DFT results

Within HSE06, the neutral V_Al defect (site 2 of 2) in ordered In₀.₅Ga₀.₂₅Al₀.₂₅P (space group Pm, no. 6) (relative to the pure elements, supercell of 32 atoms) (remark: doubtful: it includes the strain energy of another functional's geometry) is found to have a formation enthalpy of 4.3 eV.
the As₂Ni₈Sn (001) surface (space group P-1, no. 2) (18.0 Å thick film) was studied in PBEsol, where its electron work function equals 4.9 eV.
Within PBEsol, the neutral V_Pd defect in AlPd₂Y₂ (space group P4/mbm, no. 127) (relative to the pure elements, supercell of 30 atoms) is found to have a formation enthalpy of 1.6 eV.
Within PBEsol, AuPd₈Sr₃ (space group C2/m, no. 12) is found to have a DOS within ~0.4 eV of EF of 0.649 states/eV per atom.
ordered SrMg₀.₅Zn₀.₅ (space group P4/mmm, no. 123) was studied in r2SCAN, where its DOS within ~0.4 eV of EF equals 0.769 states/eV per atom.
the CRhV₂ (11-20) surface (space group P6₃/mmc, no. 194) (4.2 Å thick film) was studied in r2SCAN, where its surface energy equals 2.9 J/m^2.
Within SevenNet-0 (machine-learned potential), the Nb₃Rh₇ (100) surface (space group C2/m, no. 12) (20.6 Å thick film) is found to have a surface energy of 2.1 J/m^2.
Within HSEsol, AuC₂Na (space group P4/mmm, no. 123) is found to have a theoretical energy gap of 2.0 eV.
Within HSE06, VMoSb4 (space group Cm) is found to have a DOS within ~0.4 eV of EF of 0.312 states/eV per atom.
ordered LiBSe₀.₅S₁.₅ (space group C2, no. 5) was studied in HSE06, where its electron effective mass equals 0.40 m_0.
The neutral V_Al defect (site 2 of 3) in Al₅GaP₆ (space group R3, no. 146) (relative to the pure elements, supercell of 48 atoms) was studied in PET-OMat-S (machine-learned potential), where its formation enthalpy equals 5.0 eV.
the Br₃CsZn (001) surface (space group C2/m, no. 12) (11.6 Å thick film) was studied in PBEsol, where its valence band maximum below the vacuum level equals 6.3 eV.
the Cd₃S₂Se (10-10) surface (space group P6₃mc, no. 186) (7.3 Å thick film) was studied in HSE06, where its valence band maximum below the vacuum level equals 6.3 eV.
The (100) surface of Y2HfP3 (space group I4/mmm) (11.6 Å film) was studied in HSE06, where its DOS within ~0.2 eV of EF equals 0.263 states/eV per atom.
Within HSE06+D3, a sheet of PbSeTeZn (space group P3m1, no. 156) (3-layer slab) is found to have an average nearest-neighbour interatomic distance of 2.682 Å, an out-of-plane distance between the outermost atoms of 21.87 Å and an average interlayer distance d of 8.418 Å.
Within r2SCAN, CdCu₂S₃SeSi (space group Cm, no. 8) is found to have a theoretical max. energy gap near EF of 1.246 eV and a theoretical energy separation between the highest filled and lowest empty states of 1.246 eV.
The neutral Al_As defect (site 3 of 4) in AlAs₄In₆P₃ (space group Cm, no. 8) (supercell of 42 atoms) was studied in HSE06, where its DOS within ~0.4 eV of EF equals 0.339 states/eV per atom.
the B₆Ba (311) surface (space group Pm-3m, no. 221) (3.8 Å thick film) was studied in HSE12s (remark: doubtful: the gap is so narrow that the bands may be crossed or inverted), where its theoretical energy gap equals 0.1 eV.
the Mo₅Nb (010) surface (space group C2/m, no. 12) (6.7 Å thick film) was studied in HSE06 (remark: doubtful), where its DOS within ~0.2 eV of EF equals 0.695 states/eV per atom.
A neutral La vacancy (next to 2 P, 1 Rh and 3 S) in La6RhP2S3 (space group C2/m) (36-atom cell, from the pure elements) was studied in SevenNet-l3i5 (machine-learned potential), where its formation enthalpy equals 3.5 eV.
AgPd₂Sc₂ (space group P4/mbm, no. 127) was studied in PET-OMAD-S (machine-learned potential) (remark: without LO-TO splitting), where its highest-frequency Γ mode without LO–TO splitting equals 267 cm^-1.
Within PBEsol, FeLa (space group R-3m, no. 166) is found to have a B0 of 29 GPa.
Within PET-OMat-S (machine-learned potential), Ca6Mg2N (space group Fm-3m) is found to have a lowest Γ-point phonon frequency excluding acoustic modes (imaginary reported as negative) of 42.44 cm^-1.
ordered Hf₀.₅Zr₀.₅Se₀.₅Te₁.₅ (space group Cm, no. 8) was studied in rev-vdW-DF2, where its DOS within ~0.4 eV of EF equals 0.241 states/eV per atom.